First-principles data

With DFT (r2SCAN), we obtain for Nb10Ti (C2/m) a DOS at E_F of 1.44 per eV per atom.

Calculations on CoCr2Ru (Pmmm) with DFT (r2SCAN) yield a CIELAB lightness of 82, an a* of 0.00, a colour coordinate b* of 0.00 and a C* value in CIELAB color space of 0.00.